Calculations on Zn2Hg2MgTe5 (space group C222, no. 21) with AK13 yield a hole mass (harmonic mean over directions) of 0.323 m_e. Calculations on LiVSe2 (space group R3m) (+1.5% biaxial strain in the (0001) plane, other dimensions held) with mBJ yield a hole mass (harmonic mean over directions) of 1.417 m_e. With PBEsol, we obtain for GaZnF5 (space group Immm, no. 71) (under uniaxial strain of -1.5% in the [100] direction) a hole mass (harmonic mean over directions) of 1.921 m_e and a uniaxial stress, positive in tension of -3.880 GPa. With SOGGA, we obtain for RbBr (space group R3m, no. 160) a hole mass (harmonic mean over directions) of 1.556 m_e. Calculations on Sn2HfBaO6 (space group P4mm, no. 99) with HSE06 (remark: doubtful) yield a hole mass (harmonic mean over directions) of 1.038 m_e. Calculations on C8H2Cl4O4 (space group C2/m) (at 4.5 GPa) with r2SCAN+D3(BJ) yield a hole mass (harmonic mean over directions) of 2.381 m_e. Calculations on Sc2GeS4 (space group Fd-3m, no. 227) with PBEsol yield a hole mass (harmonic mean over directions) of 0.367 m_e, a shear modulus (Hill average) of 12.09 GPa, a Young's modulus (Hill average) of 34.05 GPa, an elastic constant C11 of 79.01 GPa and an elastic constant C12 of 52.71 GPa. Calculations on ordered Al0.5Ga0.5S (space group Cm, no. 8) (at the lattice parameters of AlGaSe2) with LDA yield a hole mass (harmonic mean over directions) of 0.837 m_e. With r²SCAN, we obtain for CdZn3Mg4S8 (space group C2, no. 5) a hole mass (harmonic mean over directions) of 0.577 m_e. Calculations on CB4Cl6O (space group R3m) (+1.5% shear strain between [11-20] and [0001]) with r2SCAN+D3(BJ) (remark: doubtful: the result may have an error that comes from the set-up or the analysis) yield a hole mass (harmonic mean over directions) of 6.173 m_e. Calculations on Pb6SiS8 (space group F-43m, no. 216) with r²SCAN yield a hole mass (harmonic mean over directions) of 1.139 m_e. Calculations on PbMg2Se2Te (space group Cmc21, no. 36) with LMBJ yield a hole mass (harmonic mean over directions) of 1.079 m_e. Calculations on Rb4F3Br (space group Pmmm, no. 47) with r²SCAN (remark: doubtful) yield a hole mass (harmonic mean over directions) of 1.724 m_e. Calculations on Al5InSb6 (space group Pm, no. 6) with PBEsol yield a hole mass (harmonic mean over directions) of 0.163 m_e. Calculations on ordered In0.6Al0.4P (space group R3m, no. 160) (-3% (11-20) biaxial strain, out-of-plane dimension fixed) with PBEsol yield a hole mass (harmonic mean over directions) of 0.265 m_e, an energy relative to the unstrained cell of 24.45 meV/atom and a mean in-plane stress, positive in tension of -5.927 GPa. With r²SCAN, we obtain for Ga2HfF8 (space group C2/m, no. 12) a hole mass (harmonic mean over directions) of 1.788 m_e.